DFT results

Compound  Case  Theory  Remark  Hf 4f7/2 core-level shift with respect to the substrate line [eV]
amorphous HfO2 with 6.7 F per nm²  surface Hf atom (bonded to 4 O and 2 F, and to O of the adsorbate; 3.4 Å below the adsorbate-free surface's top heavy atom) beside reacted MoO2Cl2 (split into ClMoO2 (on Hf and O) and Cl (on Hf)), coverage 0.84 per nm²  PBEsol ΔSCF on r2SCAN+rVV10 geometries  its lab check passed, but had no case like this; one small patch, and a learned potential made the glass; the surface is metastable, as it has a lower form; other products may be lower; less sure for a transition metal in a compound  0.78